DFT results

tetragonal Co$_3$Fe$_6$Pd (P4/mmm)
functional: DFT (r2SCAN)
remark: the magnetic order is undecided
largest site-resolved magnetic moment: 3.17 μ_B
magnetic polarization J: 0.00 T
absolute spin polarisation at the Fermi level: 0.00 %
energy gain of the FM state over the most stable alternative spin configuration: -1 meV per magnetic atom